DFT results

| compound | case | method | remark | intensity-weighted harmonic frequency ΣI_iω_i/ΣI_i [cm^-1] |
|---|---|---|---|---|
| α-cristobalite SiO2(101) with 4.9 single silanols per nm² | band of the bend of CH bonded to two C and Zr (mixed with the rock of CH3 bonded to N; the 3rd highest in wavenumber of 6 such; 2 modes per cell) at the reacting site after the step O-SiMe3* + ZrCp(NMe2)3 → O-Zr(C5H5)(NMe2)2* + SiMe3(NMe2) (earlier: SiMe3(NMe2) binds at O-H and loses NMe2 as HNMe2), 1.6 nm² cell | r2SCAN+rVV10 | such values missed their lab check in r2SCAN+rVV10; the product may have lower forms | 1093 |